Computed values

Crystal, Space group, Case, Functional, Remark, Result
clean TiN(100), -, "surface Ti atom (bonded to 5 N, and to Cl of the adsorbate; level with the adsorbate-free surface's top heavy atom; one of 2 alike) beside the adsorbed product of the step TiCl4 → TiCl3* + Cl*, surface coverage 0.86 nm⁻²", r2SCAN+rVV10, not fully relaxed in its magnetic state; the product may have lower forms, shortest Ti–N bond length 2.07 Å; Ti-N bond length (max) 2.18 Å; substrate–adsorbate bond distance d(Ti–Cl) 2.61 Å
Cu₂Al₃, P3̄m1, "free-standing 1.16 nm diameter [2-1-10] nanowire, periodic Al₁₈Cu₁₂ cell of 30 atoms, current parallel to the wire, at 300 K", RPBE on rescaled r2SCAN geometries, not checked against measurements; functionals differ widely on its moments, ballistic conductance for a Fermi level shift of -0.2 eV 8.16 G₀; ballistic conductance for a Fermi level shift of -0.1 eV 8.60 G₀; ballistic conductance for a Fermi level shift of +0.1 eV 9.10 G₀; ballistic conductance for a Fermi level shift of +0.2 eV 9.36 G₀
HCHO adsorbed on Rh(111) precovered with 2.5 Me-amd per nm², -, "1.57 nm² cell, Me-amd: N,N'-dimethylacetamidinate", rev-vdW-DF2, this method missed its lab check on clean surfaces; the clean surface's cell may differ in width, change in adsorption energy relative to the clean surface (positive = weaker binding) -0.08 eV
perovskite-type KNbO₃, -, "(111) film at +2% biaxial strain, space group Cm, pseudocubic axes a ≤ b ≤ c, single domain at 0 K and fixed strain", DFT (PBEsol), "the same calculation in r2SCAN+rVV10 missed its lab check; the cell is polar, so this may be a frozen ferroelectric's response; r2SCAN+rVV10 missed a lab check of how strain shifts anatase's soft mode", out-of-plane ΔP at 1 MV/cm (softer polarity) 2.71 μC/cm2; energy stored per unit volume at a through-thickness field of 1 MV/cm of the softer polarity 1.35 J/cm³
"CH₃C(CH₂)CH₃/WSi₂(112) adsorption system (tetragonal phase, Si-terminated, 14.5 Si/nm² preadsorbed)", -, cell cross-section 1.24 nm^2, RPBE//rev-vdW-DF2, the same calculation in rev-vdW-DF2 missed its lab check on clean surfaces; the surface itself rearranges; an adsorbed state may be short-lived; the search may have missed a lower arrangement of the layer, "adsorption energy, with more negative values meaning stronger binding -1.00 eV; change in adsorption energy relative to the clean surface (positive = weaker binding) -0.70 eV"
"borophosphosilicate glass (Si₂₈B₆P₄O₇₅, B:P:Si = 3:2:14)", -, "reaction P=O + HCl → P(Cl)-OH of one molecule with one P=O bond, at one 1.45 Å bond picked as typical, with the attacked P bonded to O at 1.45, O at 1.57, O at 1.57 and O at 1.58 Å, and the double bond's O to 1 P, with the molecule beside it, before it reacts", r2SCAN+rVV10, the glass is a bond-switching model, interatomic separation of the attacked P and the double bond's O 1.47 Å; internuclear distance r between the attacked phosphorus and the chlorine of the attacking molecule 3.59 Å; Cl(molecule)–H(transferred) distance 1.33 Å; length from the double bond's O to the transferred H 1.73 Å
gas-phase dissociation MgCp(iPr) → MgCp + iPr, -, -, ωB97M-V//ωB97X-D3(BJ), not checked against measurements, energy required to break the bond at T = 0 K 2.30 eV
zinc-blende ZnSe, F-43m, "Pb on Zn's site, in its lowest form at each charge", HSE06 hybrid DFT, not checked against measurements, "(+1/0) charge transition level above the VBM at -1.5% hydrostatic volume change 0.904 eV; (+1/0) charge transition level above the VBM at +1.5% hydrostatic volume change 0.878 eV; CTL (+1/0) referenced to the valence band edge, -2% in-plane biaxial strain on (001) 0.842 eV; CTL (+1/0) referenced to the valence band edge, +2% in-plane biaxial strain on (001) 0.776 eV; (+1/0) charge transition level above the VBM at -1% strain under uniaxial stress along [110] 0.848 eV; (+1/0) charge transition level above the VBM at +1% strain under uniaxial stress along [110] 0.860 eV"
the gas-phase ion-pair formation e⁻ + ZrCl2(NMe2) → ZrCl2⁻ + NMe2⁺ (rearranged) + e⁻, -, -, B2GP-PLYP-D3(BJ)//ωB97X-D3(BJ), not checked against measurements, thermodynamic energy threshold E_thr at 0 K 8.50 eV
clean MgO(100) surface, -, "one impact of a neutral 5 eV H atom, perpendicular impact aimed 1.09 Å off a top O and 1.11 Å off a top Mg, slab held at 0 K, depths counted downward from the highest host atom, negative above it", r2SCAN molecular dynamics, "one trajectory, not a mean", projectile depth at 11.9 fs -0.08 Å; projectile depth at 15.4 fs 0.20 Å; projectile depth at 55.2 fs 1.62 Å; projectile depth at 106.2 fs 1.16 Å; projectile depth at 156.6 fs 1.13 Å; projectile depth at 217.4 fs 1.24 Å
Ir(100) with adsorbed CH₃C(O)₂CHC(CH₂)O, -, -, RPBE//rev-vdW-DF2, the same calculation in rev-vdW-DF2 missed its lab check, "formation energy (gas-phase references: CH₄, H₂O, H₂) 7.18 eV"
amorphous In-Ga oxide (In:Ga = 2:1), -, "O atom (bonded to 4 In; 2.93 Å from the defect) at an O vacancy (charge +2; the missing O was bonded to 2 In and 1 Ga; nearest metals Ga at 2.0 Å, In at 2.2 Å, In at 2.6 Å, In at 3.0 Å and Ga at 3.4 Å)", r2SCAN meta-GGA, "such values missed their lab check; a learned potential made the glass; the sign means little, as η is near 1", C_Q(¹⁷O) -2.34 MHz; quadrupolar asymmetry parameter ηQ 0.97
the aqueous cleavage of the Si-Ge bond of Si(OH)2F-GeH3 (a cluster model of SiGe) by HF, -, "3 further explicit waters, etchant at 1 mol/L, associative path", ωB97M-V/SMD//B3LYP-D4, this method missed its lab check, "ΔE_elec of the reactant complex vs. separated reactants -36.8 kJ/mol; ΔE_elec of TS1 (Si–F formation, 2 H transfers) vs. separated reactants -18.8 kJ/mol; first-intermediate (adduct) electronic energy relative to the free reactants -46.1 kJ/mol; TS2 electronic energy (Si-Ge bond breaks, vs. free reactants) 15.9 kJ/mol; ΔE_elec of INT2 (bond broken, new group on the center) vs. separated reactants -4.2 kJ/mol; ΔE‡ of TS3 for 2 H transfers, measured from the separated reactants 1.3 kJ/mol"
amorphous gallium-zinc oxide (1:2 Ga:Zn), -, "O atom (bonded to 1 Ga and 2 Zn; 2.63 Å from the defect) at an O vacancy (charge 0; the missing O was bonded to 3 Ga and 1 Zn; nearest metals Ga at 1.6 Å, Ga at 1.7 Å, Ga at 2.1 Å, Zn at 2.4 Å and Ga at 3.1 Å)", HSE06 on r2SCAN geometries, such values missed their lab check; a learned potential made the glass, C_Q(¹⁷O) 4.87 MHz
Cu, Fm-3m, "Mn-Mn pair (Mn on Cu's site), 108-site supercell", PBEsol on rescaled r2SCAN geometries, the same calculation in r2SCAN missed its lab check on indium's pairs in Cu and Ag, maximum binding energy among the configurations examined (attraction positive) 0.093 eV
bare (0001) face of beta-Si₃N₄, -, "C atom (bonded to 3 H and C; 1.9 Å above the adsorbate-free surface's top heavy atom; one of 2 alike) of intact adsorbed SiH3(NiPr2), surface coverage 0.67 nm⁻²", PBEsol ΔSCF on r2SCAN+rVV10 geometries, "not checked against measurements; the surface is metastable, as it has a lower form; at best metastable, as a reacted form is lower", C 1s BE shift (reference: C attached to C and 3 H in SiH₃(NiPr₂) vapor) 0.61 eV